C-type Y₂O₃, nitrogen–aluminum defect pair (N_O–Al_Y), charge 0, spin 1/2, on the Y site with 6 O at a mean 2.28 Å, about C1 symmetry, nucleus: Y with 5 O at 2.17 to 2.36 Å and 1 N at 2.56 Å, 2.56 Å from the atom with the most spin
functional: r²SCAN on HSE06 geometries
remark: the isotropic part lacks core polarization
isotropic hyperfine constant a of yttrium-89: -11.7 MHz
anisotropic ⁸⁹Y hyperfine parameter b (A∥ = a + 2b): -4.01 MHz